r2SCAN gives CsRbPoF6 (space group F-43m, No. 216) a D_calc of 4.61 g/cm3, an energy above the convex hull of competing phases of 84 meV per atom and a crystal binding energy relative to isolated atoms of 3.64 eV/atom.
r2SCAN gives Cs2TcI6 (space group Fm-3m, No. 225) a D_calc of 4.75 g/cm3, an energy above the convex hull of competing phases of -84 meV per atom and a crystal binding energy relative to isolated atoms of 2.69 eV/atom.
r2SCAN predicts that EuTe (space group Pm-3m) has a D_calc of 7.24 g/cm3, an energy above the convex hull of competing phases of 274 meV per atom, a crystal binding energy relative to isolated atoms of 3.92 eV/atom and a Fermi-level density of states of 0.19 per eV per atom. Experimentally, EuTe (Fm-3m) has a density of 6.48 g/cm³.
r2SCAN predicts that CaPdF6 (space group Fm-3m, No. 225) has a D_calc of 3.04 g/cm3, an energy above the convex hull of competing phases of 27 meV per atom and a crystal binding energy relative to isolated atoms of 3.93 eV/atom. In the lab, CaPdF6 (LiSbF6 type, R-3) shows a density of 3.81 g/cm³ (X-ray).
PBE+U predicts that FeRhO3 (space group R3c, No. 161) has a D_calc of 6.44 g/cm3.
r2SCAN+U gives V2O3(OH) (space group Pm, No. 6) a D_calc of 4.36 g/cm3 and an energy above the convex hull of competing phases of 27 meV per atom.
r2SCAN+rVV10 gives BaMnSb2 (space group I4/mmm, No. 139) a D_calc of 5.96 g/cm3, a crystal binding energy relative to isolated atoms of 3.63 eV/atom and a Fermi-level density of states of 0.12 per eV per atom.
r2SCAN predicts that LaAg2 (space group P6/mmm, No. 191) has a D_calc of 7.93 g/cm3, an energy above the convex hull of competing phases of 7 meV per atom, a crystal binding energy relative to isolated atoms of 3.52 eV/atom and a Fermi-level density of states of 0.77 per eV per atom.
r2SCAN+rVV10 gives NiMnO2 (space group R-3m, No. 166) a D_calc of 6.21 g/cm3, an energy above the convex hull of competing phases of 90 meV per atom and a crystal binding energy relative to isolated atoms of 5.07 eV/atom.
r2SCAN+U+rVV10 gives LiCoWCl6 (space group P321) a D_calc of 4.09 g/cm3 and an energy above the convex hull of competing phases of 44 meV per atom.
r2SCAN+U gives Cs2CoO3 (space group C2/m) a D_calc of 4.65 g/cm3.
r2SCAN+rVV10 predicts that CoMnS2 (space group P3m1, No. 156) has a D_calc of 3.82 g/cm3, an energy above the convex hull of competing phases of 35 meV per atom and a crystal binding energy relative to isolated atoms of 4.41 eV/atom.
r2SCAN predicts that CdRh2O4 (space group Fd-3m, No. 227) has a D_calc of 7.46 g/cm3, an energy above the convex hull of competing phases of -53 meV per atom and a crystal binding energy relative to isolated atoms of 4.36 eV/atom.
PBE gives Sr3Bi2 (space group R-3c) a D_calc of 4.83 g/cm3, an energy above the convex hull of competing phases of 63 meV per atom and a crystal binding energy relative to isolated atoms of 2.82 eV/atom.
r2SCAN gives CrF3 (space group R-3c, No. 167) a D_calc of 3.87 g/cm3 and a crystal binding energy relative to isolated atoms of 4.64 eV/atom. In the lab, CrF3 (R-3c) shows a density of 3.78 g/cm³ (rhombohedral, specific gravity) and a cohesive energy of 4.35 eV per atom (heats of formation).
r2SCAN+U predicts that Sr2Fe2O5 (space group Pnma, No. 62) has a D_calc of 4.98 g/cm3 and an energy above the convex hull of competing phases of -17 meV per atom.